Simulation summary

ordered Ta0.5Nb0.5 [Cmme, #67], (010)-oriented surface, slab thickness = 7.0 Å by PW91 => theoretical electronic band gap 0.00 eV
θ-Al2Cu by r²SCAN+D3(BJ) => DOS within ~0.2 eV of E_F 0.317 states/eV per atom
ordered Ti0.5Zr0.5, (100)-oriented slab, approximately 8 Å in thickness, {11-20}-oriented with respect to the parent hexagonal axes by RPBE => DOS within ~0.2 eV of E_F 1.263 states/eV per atom
GaAl2N2As [P2_1, #4], (100)-oriented surface, slab thickness = 5.2 Å by HSE06@PBE => theoretical direct band gap 2.551 eV
Al7P3Sb3As [P1, #1] by vdW-DF-cx (remark: doubtful: it includes the strain energy of another functional's geometry) => enthalpy of mixing ΔH_mix from the C2 end members Al7P3As4 and Al7P3Sb4 4.602 meV atom⁻¹
ordered GeSe0.25S0.75, free-standing 2D crystal by PBEsol (remark: doubtful: it includes the strain energy of another functional's geometry) => ΔE_mix vs. isostructural 2D GeSe and 2D GeS 5.611 meV atom⁻¹
Cu3Au-type MnNi3, (111)-oriented surface, slab thickness = 4.1 Å by PBE => surface formation energy 1.96 J/m2
YScN2 [P4/mmm], (110) surface, 4.7 Å film by WC (remark: doubtful: it includes the strain energy of another functional's geometry) => surface formation energy 1.06 J/m2
ScBSe3 [I-4m2], (100) surface, 5.4 Å film by PBEsol => surface formation energy 0.82 J/m2
arsenopyrite-type RuSbS, (001)-oriented surface, slab thickness = 11.5 Å by MACE-MPA-0 (machine-learned potential) => surface formation energy 0.96 J/m2
Ge4Te3S [R3m] by PBEsol => formation energy -0.13 eV per atom
GeSi13 [R3m] by PBE => formation energy 0.01 eV per atom